A defect pair of an O vacancy and a N-on-O substitution (V_O–N_O) in beta-Ga2O3 (C2/m, no. 12) (charge +2, spin 1/2, on the O site with 4 Ga at a mean 2.01 Å and the O site with 3 Ga at a mean 1.87 Å, about C1 symmetry, nucleus: O with 3 Ga at 1.82 to 1.99 Å, 2.57 Å from the atom with the most spin) was studied in PBEsol on HSE06 geometries, where its ¹⁷O isotropic hyperfine coupling constant equals -37.1 MHz, its electron–nuclear dipolar coupling constant T for ¹⁷O (A∥ = A_iso + 2T) equals -14.6 MHz, its ¹⁷O quadrupole coupling constant equals 3.70 MHz and its Voronoi spin population of the atom equals 0.091 electrons.
Within optB88-vdW//rev-vdW-DF2, the reaction Ta(N(CH3)2)2N* → Ta(N(CH3)2)2* + N* on N-terminated ε-TaN(10-11) (remark: the same calculation in rev-vdW-DF2 missed its lab check; the saddle has no imaginary mode on a rigid slab) is found to have an energy barrier for the surface reaction from the adsorbed initial state of 1.65 eV.
Within transition-state theory on r2SCAN+rVV10, an isolated Ag adatom at a close-packed step edge of Mo(110) (remark: this method missed its lab check on barriers; the slab's magnetism may be an artefact) is found to have a single-path hop rate of a step-attached adatom along the step foot at 25 °C of 2.5e+08 s⁻¹, a single-path hop rate of a step-attached adatom along the step foot at 100 °C of 1.4e+09 s⁻¹, a single-path hop rate of a step-attached adatom along the step foot at 250 °C of 9.6e+09 s⁻¹ and a single-path hop rate of a step-attached adatom along the step foot at 400 °C of 2.8e+10 s⁻¹.
polar orthorhombic (Pca21) ZrO2 (clamped to the polar phase's (001) plane at -3% biaxial strain, in its own lowest orientation) was studied in DFT (LDA) (remark: not checked against measurements), where its shortest cell edge in the pseudocubic setting equals 4.866 Å, its median of the three pseudocubic lattice parameters equals 5.057 Å and its longest pseudocubic axis equals 5.272 Å.
A C-on-N substitution (C_N) in wurtzite AlN (charge +1, spin 1, about C1 symmetry, nucleus: Al with 3 N at 1.85 Å and 1 C at 2.15 Å, 2.15 Å from the atom with the most spin) was studied in DD-PBE0 on HSE06 geometries (remark: the isotropic part lacks core polarization), where its isotropic hyperfine parameter a for ²⁷Al equals -12.0 MHz and its ²⁷Al dipolar hyperfine coupling b (A∥ = a_iso + 2b) equals 7.61 MHz.
Within RPBE//r2SCAN+rVV10, the etch step (*N)2(*NH)Si(NH2) + HF(g) → (*N)2(*NH)SiF + NH3(g) (HF replacing NH2) on amorphous Si3N4 with NH2 and NH surface densities of 4.3 and 4.3 nm⁻² (at the Si that starts bonded to N at 1.71, N at 1.71, N at 1.81 and N at 1.85 Å, whose 1.71 Å bond breaks, 1.16 nm² cell) (remark: not checked against measurements; one patch of a glass that a learned potential made; one site of one small amorphous model; the surface is metastable, as it has a lower form) is found to have an E_ads of the reactant (negative if bound) of -0.43 eV and a net energy change from separated reactants to separated products at the best site located of -1.11 eV.
gaseous Ru(Me-amd)2 (name: bis(N,N'-dimethylacetamidinato)ruthenium) was studied in B2GP-PLYP-D3(BJ)//ωB97X-D3(BJ) (remark: not checked against measurements; a ground state's spin is unsure), where its adiabatic ionization energy (AIE) equals 6.02 eV.
Within PBEsol on r2SCAN+rVV10 geometries, the NbN/ZnO/NbN stack in short circuit ((0001)-oriented wurtzite film, Nb-terminated (111) electrodes) (8 cation planes thick, rock-salt NbN strained to fit the film, single domain) (remark: the same calculation in r2SCAN+rVV10 missed its lab check; an interface reacted; carriers spilled into the film in r2SCAN+rVV10, so barriers and fields reflect a pinned band edge, not the interface; includes any change in the interface's bonding) is found to have a Φn(P away from electrode) − Φn(P toward electrode) of -0.70 eV.
Within RPBE//r2SCAN+rVV10, F-exchanged Si(100)-(2×1):Cl (one Cl per dimer atom) with 5.1 Cl per nm² converted to F (1.18 nm² cell) (remark: r2SCAN+rVV10 missed its lab check on level shifts) is found to have a vacuum potential energy step change from the unmodified surface, relative to the deep-slab potential of 0.36 eV.
CaMgPb intermetallic (Pnma, no. 62) (r2SCAN structure, axes b < a < c) was studied in LAK + Boltzmann transport with a constant mean free path (remark: the same calculation in r2SCAN missed its lab check; its Fermi surface is small, so slight doping could change this greatly), where its weak-field ordinary Hall coefficient at 295 K with the magnetic field along the a axis equals -30.0 ×10⁻¹⁰ m³/C, its 295 K ordinary Hall coeff. (low field, B along b, − for electrons, + for holes) equals 7.68 ×10⁻¹⁰ m³/C, its low-field ordinary RH (295 K, H ∥ c) equals 32.5 ×10⁻¹⁰ m³/C and its ordinary Hall coefficient R0 in the weak-field limit at 295 K, averaged over directions (negative for electron-like carriers) equals 3.37 ×10⁻¹⁰ m³/C.
Within r2SCAN+rVV10, Li/Ga co-substituted ZnO in the layered hexagonal phase, kept flat, with cation-site fractions of 4.17% and 4.17%, respectively (stress-free, one quasi-random Zn44Li2Ga2O48 cell) (remark: not checked against measurements) is found to have a ΔE relative to wurtzite of 96.5 meV per formula unit.
Within DFT-r2SCAN, polar orthorhombic (Pca21) ZrO2 with Ge on 6.25% of the cation sites ((111) film at +2% biaxial strain, one quasi-random Zr30Ge2O64 cell, single domain, axis 1 the long one and 3 along the polarization as counted from fluorite) (remark: not checked against measurements; the polar phase is strongly distorted) is found to have an elastic modulus C11 of 198 GPa, an elastic modulus C22 of 344 GPa, an elastic modulus C33 of 357 GPa, an elastic modulus C23 of 116 GPa, an elastic modulus C13 of 46 GPa and an elastic modulus C12 of 72 GPa.
Within DFT-PBEsol, RP Sr4Ti3O10 ((001) film at +1% biaxial strain, space group Fmm2, the ideal Ruddlesden-Popper cell's axes a ≤ b) (remark: not checked against measurements; functionals disagree on whether it's polar; its symmetry isn't settled) is found to have a mean Ti polar displacement ⟨ua⟩ of 0.051 Å, a mean Ti polar displacement along the b axis of 0.051 Å and a polar displacement parallel to c averaged over titanium sites of 0.000 Å.
Within B3LYP-D4/C-PCM with no outer waters, CoCl3(H2O)3⁻ (aq) (distorted octahedral, quartet) is found to have a Co-Cl distance of 2.420 Å and a bond length R(Co–OH₂) of 2.238 Å.
the krypton–lanthanum neutral-atom pair in isolation (lowest electronic state found, relative to the separate atoms) was studied in scalar-relativistic Hartree-Fock (remark: not checked against measurements), where its V(r = 1.4 Å) equals 67.58 eV, its V(r = 1.5 Å) equals 48.67 eV, its V(r = 1.6 Å) equals 35.41 eV, its V(r = 1.8 Å) equals 18.96 eV, its V(r = 2 Å) equals 10.26 eV and its V(r = 2.2 Å) equals 5.585 eV.
the reactant complex of the gas-phase oxidative addition Ni(PF3)3 + HI → NiHI(PF3)3 (singlet) was studied in PBE0-D3(BJ)//ωB97X-D3(BJ) (ωB97X-V for some structures) (remark: not checked against measurements), where its enthalpy at 298 K with respect to the infinitely separated reactants equals -62.8 kJ mol⁻¹.